Calculated properties

Task: estimate the rev-vdW-DF2 result for As at the Sn position (AsSn) in orthorhombic SnGe7 [Pmm2] (substituted fraction x = 1/4) (remark: doubtful: it includes the strain energy of another functional's geometry).
Answer: substitution energy 0.17 eV

Task: estimate the DFT (LDA) result for P at the C position (PC) (next to 4 Nb and 2 Ta) in tetragonal Ta2NbC3 [I4/mmm] (substituted fraction x = 1/15) (remark: doubtful: it includes the strain energy of another functional's geometry).
Answer: substitution energy 1.68 eV

Task: estimate the LAK result for Ta at the W position (TaW) in WC-type tungsten mononitride (substituted fraction x = 1/18) (remark: doubtful: it includes the strain energy of another functional's geometry).
Answer: substitution energy -2.32 eV

Task: estimate the PET-OMat-S+D3(BJ) (machine-learned potential) result for Sc at the Sn position (ScSn) in tetragonal Pb2SnTiO6 [P4mm] (substituted fraction x = 1/4).
Answer: substitution energy -4.08 eV

Q: What does r2SCAN+D3(BJ)-ATM give for Ge substituting for Si (next to 1 Hf, 2 Si, 4 Ti and 2 Zr) in HfZrTi2Si4 [P-1] (1 in 16) (remark: doubtful: it includes the strain energy of another functional's geometry)?
A: The substitution energy is 0.30 eV.

Task: estimate the DFT (PBE) result for Bi at the Si position (BiSi) in Cr3Si-type trimolybdenum silicide (substituted fraction x = 1/8) (remark: doubtful).
Answer: substitution energy 3.63 eV

Task: estimate the PBE+D3(BJ) result for Bi at the Te position (BiTe) (site 4 of 5) in trigonal Zr3STe5 [P3m1] (substituted fraction x = 1/20).
Answer: substitution energy 1.33 eV

Q: What does DFT (LDA) give for Si substituting for As in InAlPAs [P3m1] (1 in 9) (remark: doubtful: it includes the strain energy of another functional's geometry)?
A: The substitution energy is 1.42 eV.

Task: estimate the SevenNet-0 (machine-learned potential) result for Be at the Al position (BeAl) in trigonal GaAlNAs [P3m1] (1 in every 9, with -1% equibiaxial strain parallel to (0001) in the ordered crystal's frame).
Answer: substitution energy -0.42 eV

Task: estimate the DFT (PBEsol) result for Mo substituting for Ta in AgTaO3 [R-3c] (1 in 8).
Answer: substitution energy 3.70 eV

Task: estimate the DFT (PBE) result for Se at the S position (SeS) (next to 1 Nb and 2 Ta) in a sheet of Ta3NbS8 (substituted fraction x = 1/24) (remark: doubtful: it includes the strain energy of another functional's geometry).
Answer: substitution energy 0.34 eV

Task: estimate the LAK result for Zr at the Y position (ZrY) (site 1 of 2) in rhombohedral Y3InN4 [R-3m] (substituted fraction x = 1/12) (remark: doubtful: it includes the strain energy of another functional's geometry).
Answer: substitution energy 0.35 eV

Q: What does DFT (PBE) give for Ga substituting for Al (site 3 of 5) in WMoAl10 [P312] (1 in 30)?
A: The substitution energy is 0.29 eV.

Q: What does PET-MAD-S 1.6 (machine-learned potential) give for Li substituting for Cu (next to 8 Al and 3 Co) in CoNiCu2Al6 [P3m1] (1 in 6)?
A: The substitution energy is 0.87 eV.

Task: estimate the vdW-DF-cx result for P at the S position (P_S) in 1T-vanadium disulfide (substituted fraction x = 1/18) (remark: doubtful: it includes the strain energy of another functional's geometry).
Answer: substitution energy 1.52 eV

Task: estimate the MACE-MPA-0 (machine-learned potential) result for P at the Ge position (PGe) in wurtzite SiGe (substituted fraction x = 1/24).
Answer: substitution energy -0.18 eV

Task: estimate the PET-MAD-S 1.6 (machine-learned potential) result for Ge at the Ga position (GeGa) (site 2 of 3) in monoclinic InGaN2 [Cm] (substituted fraction x = 1/9).
Answer: substitution energy 0.54 eV

Q: What does DFT (PBEsol) give for Bi at the Sn position (BiSn) in rhombohedral PbSnSTe [R3m] (substituted fraction x = 1/7)?
A: The substitution energy is 0.73 eV.

Task: estimate the PET-OMat-S (machine-learned potential) result for Hf at the Nb position (HfNb) in WC-type niobium mononitride [P-6m2] (substituted fraction x = 1/18).
Answer: substitution energy -0.89 eV

Task: estimate the DFT (PBEsol) result for Ga substituting for Ge (site 2 of 2) in CGe2Si5 [R3m] (1 in 8) (remark: doubtful: it includes the strain energy of another functional's geometry).
Answer: substitution energy 0.27 eV

Task: estimate the DFT (PBE) result for Sn at the Ga position (SnGa) (next to 4 Sb) in trigonal Ga3AsSb2 [P3m1] (substituted fraction x = 1/12).
Answer: substitution energy 0.80 eV

Q: What does DFT (PBEsol) give for Ga substituting for Sn in SnSi3 [P21/m] (1 in 8)?
A: The substitution energy is -0.73 eV.

Q: What does PBEsol+D3(BJ) give for O at the N position (ON) (next to 3 Al and 1 In) in monoclinic In2GaAl3N6 [Cm] (substituted fraction x = 1/18) (remark: doubtful: it includes the strain energy of another functional's geometry)?
A: The substitution energy is -1.03 eV.

Q: What does MACE-MPA-0 (machine-learned potential) give for Ta at the vanadium position (Ta_V) in C15 HfV2 (substituted fraction x = 1/16)?
A: The substitution energy is -0.25 eV.

Q: What does DFT (r2SCAN) give for P at the C position (PC) in trigonal Na2PdC2 [P-3m1] (substituted fraction x = 1/12) (remark: doubtful)?
A: The substitution energy is 0.71 eV.

Q: What does DFT (r2SCAN) give for Ga at the Si position (GaSi) (next to 2 Si and 4 Ti) in monoclinic HfTi3Si8 [C2] (substituted fraction x = 1/24)?
A: The substitution energy is -0.09 eV.

Task: estimate the PET-OMat-S (machine-learned potential) result for Zr at the Sr position (ZrSr) in hexagonal SrPd5 [P6/mmm] (substituted fraction x = 1/6).
Answer: substitution energy 0.21 eV

Q: What does optB86b-vdW give for As at the Si position (AsSi) (site 3 of 3) in triclinic Ge5Si3 [P1] (substituted fraction x = 1/12) (remark: doubtful: it includes the strain energy of another functional's geometry)?
A: The substitution energy is 0.63 eV.

Task: estimate the vdW-DF-cx result for P at the Sn position (PSn) (site 1 of 2) in monoclinic SnGe4 [Cm] (substituted fraction x = 1/6) (remark: doubtful: it includes the strain energy of another functional's geometry).
Answer: substitution energy 0.26 eV

Task: estimate the SevenNet-l3i5 (machine-learned potential) result for Cd at the Al position (CdAl) in trigonal GaAlAsSb [P3m1] (substituted fraction x = 1/9).
Answer: substitution energy 0.52 eV

Q: What does PBE+D3(BJ) give for Bi substituting for Se in SnSSe [P-3m1] (1 in 8) (remark: doubtful)?
A: The substitution energy is 1.24 eV.

Task: estimate the DFT (PBE) result for Te at the As position (TeAs) in rhombohedral Ga4P2AsSb [R3m] (substituted fraction x = 1/4) (remark: doubtful: it includes the strain energy of another functional's geometry).
Answer: substitution energy 0.60 eV